Simulation summary

According to GGA-PBEsol, BaPbSn4 (P6/mmm) has a volumetric mass density of 7.66 g/cm3 and an electronic density of states at the Fermi level N(E$_F$) of 0.49 per eV per atom. At the r2SCAN+rVV10 level, HfSnTe4 (Cmc2_1) shows a volumetric mass density of 7.05 g/cm3, a formation energy with respect to competing phases of 22 meV/atom and an energy of cohesion of 3.93 eV per atom. According to vdW-DF-cx, Li$_2$GeTeO$_6$ (No. 146) has a volumetric mass density of 4.90 g/cm3 and a formation energy with respect to competing phases of -25 meV/atom. At the r²SCAN level, TlLuS$_2$ (No. 166) shows a volumetric mass density of 7.35 g/cm3, a formation energy with respect to competing phases of -36 meV/atom and an energy of cohesion of 4.76 eV per atom. At the GGA-PBEsol level, ScAgHg$_2$ (No. 225) shows a volumetric mass density of 11.95 g/cm3 and an electronic density of states at the Fermi level N(E$_F$) of 0.46 per eV per atom. At the rev-vdW-DF2 level, Ga$_2$AsSeI (No. 31) shows a volumetric mass density of 4.97 g/cm3 and a formation energy with respect to competing phases of -1 meV/atom. According to r²SCAN, RbNbB$_2$O$_6$ (No. 31) has a volumetric mass density of 3.49 g/cm3, a formation energy with respect to competing phases of -8 meV/atom and an energy of cohesion of 6.36 eV per atom. At the r2SCAN+rVV10 level, KNaLuF$_5$ (No. 40) shows a volumetric mass density of 4.63 g/cm3, a formation energy with respect to competing phases of 62 meV/atom and an energy of cohesion of 5.09 eV per atom. According to r2SCAN+rVV10, Ni$_2$PdO$_6$ (No. 162) has a volumetric mass density of 5.78 g/cm3 and an energy of cohesion of 4.24 eV per atom. According to r²SCAN, KLiO (No. 64) has a volumetric mass density of 2.17 g/cm3, a formation energy with respect to competing phases of 204 meV/atom and an energy of cohesion of 3.13 eV per atom. According to r2SCAN+rVV10, KBa2SbS4 (Cm) has a volumetric mass density of 3.76 g/cm3 and an energy of cohesion of 4.22 eV per atom. At the r²SCAN level, Zr$_7$Ga (No. 15) shows a volumetric mass density of 6.64 g/cm3, a formation energy with respect to competing phases of 81 meV/atom, an energy of cohesion of 5.45 eV per atom and an electronic density of states at the Fermi level N(E$_F$) of 0.98 per eV per atom.